Simulation summary

At the TASK level, Cu3AgGa2Al2Te8 (space group C2) (-0.8% biaxial strain in the (001) plane) shows a computed energy band gap of 0.77 eV.